DFT results

Q: What does r2SCAN meta-GGA give for CdSnO$_{3}$ (cadmium metastannate) [No. 155] (remark: doubtful: it includes the strain energy of another functional's geometry)?
A: The formation energy per atom is -1.6 eV per atom.